Computed values

HSE gives the point defect N_O (site 3 of 3) in ReCs3O5 in Cmcm (1 of 20 replaced) (remark: doubtful: the cells may differ in a second way, such as a distortion that only some of them made, so their differences needn't come from the stated change) a mean distance between the dopant and the closest atom of 1.864 angstrom.

r²SCAN gives Br substituting for N in CuCNS in P63mc (1 in 8) a mean distance between the dopant and the closest atom of 2.337 angstrom and a ΔV_atom/V_atom of 1.803 %.